DFT results

r2SCAN gives W8Mo (I4/mmm, #139) a bare intraband plasma frequency ħω_p of 7.31 eV, an energy of the lowest-lying plasmon of 10.35 eV, an αs (opaque sample) of 38 %, a fraction of daylight transmitted by a 10-nm-thick film of 17 %, a hyperbolic bandwidth of 0.00 eV and a mean imaginary dielectric constant ε₂ due to interband transitions at wavelengths of 800 to 2500 nm of 21.
r2SCAN predicts that CaGa (Cmcm) has a shear elastic modulus of 27.4 GPa, a Young's modulus of 66.5 GPa, a Poisson ratio of 0.21, a density of 3.54 g/cm³, an incompressibility K of 35.6 GPa and a universal anisotropic index of 1.8.